First-principles data

Q: What does r²SCAN+SOC give for RbAgPbF6 in P312?
A: The electron effective mass is 0.97 m_e.

Task: estimate the HSE result for AgCuSc2S4 in I-42m.
Answer: electron effective mass 1.41 m_e

Q: What does MS1 give for ordered Pb2Cd0.5Hg0.5S2Se in P1?
A: The electron effective mass is 0.27 m_e.

Q: What does GGA-PBEsol give for Mg6ZnS2Se5 in R3m?
A: The electron effective mass is 0.18 m_e.

Task: estimate the GGA-PBEsol result for Cs2BaSn2Te4 in C2/m.
Answer: electron effective mass 0.24 m_e

Q: What does AM05 give for Ba2AlTaO6 in Fm-3m?
A: The electron effective mass is 0.86 m_e.

Task: estimate the GGA-PBEsol result for SrPbS2 in P4/mmm.
Answer: electron effective mass 0.15 m_e

Task: estimate the vdW-DF3-opt1 result for Ba3HfSn2O9 in P-3m1.
Answer: electron effective mass 0.29 m_e

Q: What does GGA-PBEsol give for ZnPb3S4 in C2/m (remark: doubtful)?
A: The electron effective mass is 0.22 m_e.

Task: estimate the optPBE-vdW result for Bi2STeI2 in P3m1.
Answer: electron effective mass 1.06 m_e

Task: estimate the r²SCAN+SOC result for ordered Mg0.2Zn0.8Se0.4Te0.6 in R3m.
Answer: electron effective mass 0.16 m_e

Q: What does r²SCAN+rVV10 give for Pb3Sn3SeS5 in Cm (remark: doubtful)?
A: The electron effective mass is 0.25 m_e.